Calculated properties

We ran DFT-PBEsol on Ta3V3N10 (Amm2) and found that its electron effective mass m* is 0.48 m0.